Relaxed structures from a DFT study of the aqueous equilibrium [TeO(OH)2(H2O)2] + C4H6O6 ⇌ [Te(C4H4O6)(OH)2(H2O)2] + H2O; ligand, in any protonation state: L-tartrate

They can include metastable forms and fragments. Learned potentials proposed many of the starting structures.

A dissolved species (4 C, 10 H, 10 O and 1 Te atoms, singlet), relaxed in B3LYP-D4 in a continuum of water:
25
pbc="F F F"
Te -1.124 -0.259 -0.98
O -0.779 -2.152 0.271
C -0.191 -1.952 1.397
O 0.067 -2.821 2.232
C 0.21 -0.489 1.662
O -0.351 0.407 0.722
C 1.744 -0.36 1.674
O 2.388 -0.864 0.525
C 2.14 1.102 1.926
O 1.706 1.762 2.85
O 3.023 1.598 1.071
H -0.165 -0.219 2.661
H 2.115 -0.927 2.544
O -3.266 0.594 0.357
O -0.835 1.654 -1.492
O 0.688 -0.761 -1.658
O -1.597 -0.438 -3.673
H 1.84 -0.752 -0.289
H 3.252 0.89 0.428
H -3.066 1.455 0.76
H -3.983 0.777 -0.272
H -1.364 1.856 -2.284
H 0.958 -0.148 -2.367
H -2.457 -0.038 -3.883
H -0.955 0.082 -4.182

A dissolved species (4 C, 8 H, 9 O and 1 Te atoms, singlet), relaxed in B3LYP-D4 in a continuum of water:
22
pbc="F F F"
Te -0.47 1.785 -0.579
O -1.435 1.27 1.396
C -0.736 0.511 2.17
O -1.088 0.12 3.282
C 0.627 0.089 1.593
O 0.947 0.793 0.406
C 0.654 -1.429 1.337
O -0.396 -1.917 0.532
C 2.019 -1.826 0.754
O 3.077 -1.531 1.274
O 1.966 -2.543 -0.359
H 1.391 0.322 2.35
H 0.587 -1.928 2.318
O -2.036 2.766 -2.521
O 0.751 1.649 -2.147
O -1.437 0.13 -1.07
H -0.701 -1.253 -0.129
H 1.019 -2.684 -0.584
H -1.684 2.483 -3.381
H -2.921 2.368 -2.476
H 1.273 0.826 -2.127
H -1.409 -0.002 -2.037

A dissolved species (4 C, 6 H, 8 O and 1 Te atoms, singlet), relaxed in B3LYP-D4 in a continuum of water:
19
pbc="F F F"
Te -1.343 1.741 -1.229
O 0.841 2.07 -1.348
C 1.575 1.008 -1.229
O 2.8 0.993 -1.278
C 0.779 -0.288 -0.997
O -0.613 -0.096 -1.195
C 1.049 -0.832 0.417
O 0.861 0.095 1.463
C 0.217 -2.104 0.647
O 0.213 -3.044 -0.122
O -0.488 -2.119 1.769
H 1.129 -1.03 -1.729
H 2.103 -1.153 0.445
O -0.977 2.107 0.676
O -3.1 0.904 -0.826
H 0.134 0.731 1.281
H -0.321 -1.279 2.25
H -1.813 2.117 1.181
H -3.044 0.179 -0.176

A dissolved species (4 C, 8 H, 9 O and 1 Te atoms, singlet), relaxed in B3LYP-D4 in a continuum of water:
22
pbc="F F F"
Te -0.955 -0.925 0.034
O -0.775 0.63 -1.343
C 0.441 1.145 -1.43
O 0.702 2.08 -2.164
C 1.463 0.491 -0.495
O 1.02 -0.802 -0.125
C 1.717 1.34 0.776
O 2.497 2.467 0.464
C 0.426 1.746 1.509
O -0.527 0.889 1.551
O 0.391 2.867 2.036
H 2.414 0.387 -1.038
H 2.26 0.665 1.465
O -0.122 -2.652 1.564
O -3.324 -0.481 -0.96
O -0.804 -2.251 -1.434
H -1.658 -2.7 -1.574
H -3.902 -1.24 -0.776
H 2.135 3.204 0.99
H -0.777 -3.367 1.66
H 0.681 -3.081 1.218
H -3.302 -0.411 -1.929

A dissolved species with 12 outer waters (4 C, 30 H, 20 O and 1 Te atoms, singlet), relaxed in B3LYP-D4 in a continuum of water:
55
pbc="F F F"
Te -0.114 1.535 -1.09
O 2.214 1.335 -1.153
C 2.654 0.268 -0.61
O 3.845 -0.081 -0.585
C 1.593 -0.608 0.077
O 0.27 -0.233 -0.247
C 1.811 -0.559 1.599
O 1.864 0.743 2.139
C 0.738 -1.392 2.308
O 0.437 -2.529 2
O 0.158 -0.784 3.336
H 1.75 -1.641 -0.262
H 2.77 -1.058 1.815
O 0.231 2.387 0.702
O -2.028 1.192 -0.726
H 1.255 1.359 1.653
H 0.548 0.118 3.412
H -0.582 2.38 1.293
H -2.268 0.348 -0.249
O 2.385 -3.409 -2.143
H 3.119 -3.228 -1.511
H 1.596 -3.573 -1.57
O 4.378 -2.755 -0.306
H 5.283 -2.906 -0.617
H 4.249 -1.776 -0.348
O -1.268 4.141 -1.516
H -0.601 4.618 -0.975
H -2.055 4.076 -0.939
O 1.926 -1.136 -3.555
H 2.094 -1.973 -3.041
H 2.011 -1.391 -4.485
O -2.694 -1.063 3.1
H -1.759 -0.901 3.33
H -3.194 -0.37 3.558
O -3.004 -1.015 0.412
H -2.875 -1.052 1.397
H -3.963 -0.958 0.28
O 0.161 -3.811 -0.561
H -0.537 -3.266 -0.992
H 0.316 -3.377 0.301
O -1.845 2.418 2.395
H -2.104 1.498 2.565
H -2.542 2.77 1.794
O -0.502 -0.085 -2.99
H 0.388 -0.469 -3.221
H -1.003 -0.842 -2.597
O -1.778 -2.208 -1.751
H -2.444 -2.703 -2.253
H -2.251 -1.852 -0.962
O -3.349 3.306 0.256
H -3.013 2.472 -0.161
H -4.308 3.313 0.117
O 0.801 5.028 0.169
H 0.544 5.594 0.912
H 0.69 4.104 0.496

A dissolved species with 12 outer waters (4 C, 34 H, 22 O and 1 Te atoms, singlet), relaxed in B3LYP-D4 in a continuum of water:
61
pbc="F F F"
Te -0.183 -1.038 -0.065
O 0.877 -2.812 0.921
C 1.865 -2.49 1.67
O 2.626 -3.292 2.225
C 2.047 -0.981 1.906
O 1.147 -0.203 1.155
C 3.475 -0.502 1.575
O 3.754 -0.573 0.199
C 3.666 0.898 2.182
O 4.03 1.021 3.34
O 3.404 1.968 1.452
H 1.862 -0.825 2.983
H 4.187 -1.151 2.102
O -1.654 -0.131 1.963
O -0.217 0.896 -0.672
O 1.084 -1.498 -1.501
O -2.158 -1.212 -2.036
H 2.959 -0.346 -0.314
H 3.006 1.835 0.528
H -1.414 0.824 1.989
H -2.607 -0.141 1.677
H -0.835 1.036 -1.411
H 1.35 -0.723 -2.095
H -2.329 -0.293 -2.344
H -1.66 -1.68 -2.746
O 1.924 0.381 -3.147
H 2.239 1.037 -2.492
H 1.124 0.799 -3.551
O -0.33 1.497 -4.262
H -1.074 1.598 -3.631
H -0.168 2.389 -4.605
O -4.389 -2.02 -0.729
H -5.147 -2.001 -1.332
H -3.604 -1.803 -1.291
O 2.25 2.017 -0.877
H 2.167 2.965 -1.064
H 1.323 1.685 -0.766
O 2.045 -5.98 1.851
H 2.669 -6.455 2.419
H 2.258 -5.027 1.988
O -0.993 2.496 1.384
H -0.243 2.974 1.81
H -0.594 2.012 0.625
O 1.247 3.644 2.546
H 1.428 4.564 2.299
H 2.018 3.143 2.219
O -3.34 2.476 -0.098
H -3.903 3.264 -0.076
H -2.569 2.68 0.481
O -2.566 1.481 -2.531
H -2.871 1.906 -1.689
H -3.274 1.64 -3.174
O -4.2 0.055 1.079
H -4.33 -0.645 0.395
H -4.031 0.889 0.589
O -0.721 -1.867 3.894
H -1.297 -1.786 4.667
H -1.084 -1.222 3.243
O -0.408 -2.679 -3.564
H 0.238 -2.374 -2.887
H -0.076 -2.323 -4.403
